Formula  Case  Functional  Remark  Desorption energy of the etch product [eV]
fivefold-coordinated site on the α-AlF₃ (011̄2) surface  reaction AlCl3* → Al vacancy + AlCl3(g) at a top Al atom (originally bonded to 5 F), 1.92 nm² cell  RPBE//r²SCAN+rVV10  not checked against measurements; a state may be metastable  1.27
fluorinated monoclinic HfO₂(1̄11) surface at a F coverage of 18.3 nm⁻²  reaction Hf(C2H5)* + 3 F* → Hf vacancy + HfF3(C2H5)(g) at a top Hf atom (originally bonded to already come out onto the surface, 6.3 Å from its site, and has 6 F), in a rebuilt form of the surface, 1.31 nm² cell  HSE06-D3(BJ)//r²SCAN+rVV10  not checked against measurements; the surface has many rebuilt forms, and lower ones may exist; the surface is metastable, as it has a lower form  2.63
HfF₄(100) surface with one added formula unit of HfF₄  reaction Hf(hfac)3* + F* → HfF(hfac)3(g) at the added Hf atom (originally bonded to 6 F), 1.52 nm² cell  rev-vdW-DF2//r²SCAN+rVV10  not checked against measurements; a state may be metastable; crowded by its periodic images  1.41
amorphous Al2O3 with 7.2 F per nm²  reaction Al(HCOO)3* → Al vacancy + Al(HCOO)3(g) at a top Al atom (originally bonded to 2 O and 2 F), 1.11 nm² cell  r²SCAN+rVV10  not checked against measurements; one patch of a glass that a learned potential made; the surface is metastable, as it has a lower form  3.52